First-principles data

[DFT-r2SCAN] Mo (Im-3m), free-standing 0.6 nm diameter [111] nanowire, 5 atoms per repeat, in a competing spin state with moments of up to 0.13 μB that sum to 0.2 μB: relative energy per 5-atom cell (above its nonmagnetic state) = -0.001 eV